DFT results

Q: What does PBEsol give for PtLaGe(1 1 0) (space group I4_1md, No. 109) (4.6 Å film)?
A: The DOS within ~0.2 eV of E_F is 0.578 states/eV per atom.

Task: estimate the vdW-DF-C09 result for SbVN2Cl2 (space group R3m, No. 160).
Answer: DOS within ~0.2 eV of E_F 0.382 states/eV per atom, spin polarization P close to the Fermi level 19.28 % and largest single-site spin moment (m_max) 0.380 μB

Q: What does r2SCAN give for Pd2CaAs2(1 0 0) (space group I4/mmm, No. 139) (8.6 Å film) (remark: doubtful)?
A: The DOS within ~0.2 eV of E_F is 0.410 states/eV per atom.

Q: What does RPBE give for MoWSi4(1 0 0) (space group C2/m, No. 12) (8.1 Å film)?
A: The DOS within ~0.2 eV of E_F is 0.536 states/eV per atom.

Q: What does PBEsol give for AlTi2C MAX phase(10-10) (space group P6_3/mmc, No. 194) (13.3 Å film)?
A: The DOS within ~0.2 eV of E_F is 0.586 states/eV per atom.

Q: What does PBE give for InAgY(1 1 0) (space group I4mm, No. 107) (4.9 Å film)?
A: The DOS within ~0.2 eV of E_F is 0.699 states/eV per atom.

Task: estimate the PBEsol result for MnCoP2(0 1 0) (space group Pmn2_1, No. 31) (5.1 Å film) (remark: doubtful).
Answer: DOS within ~0.2 eV of E_F 1.585 states/eV per atom

Q: What does PBE+D3(BJ) give for Sn2CGe (space group R3m, No. 160)?
A: The DOS within ~0.2 eV of E_F is 0.193 states/eV per atom and the average electron speed at the Fermi level is 4.326 10⁵ m/s.